Crystal, Symmetry, System, Method, Result
half-Heusler ScNiSb, -, -, r2SCAN, calculated minimum direct band gap 1.390 eV
CaAlVO5, No. 152, -, r2SCAN, total magnetic moment per atom 0.0 μ_B/atom
Mg3Zn4O7, No. 8, "Cm site ordering, fraction of unlike pairs = 48%", PBE0@PBE, calculated minimum direct band gap 4.129 eV
SrSnHfTiO6, No. 216, -, MACE-MPA-0 (machine-learned potential), V/N 13 Å3/atom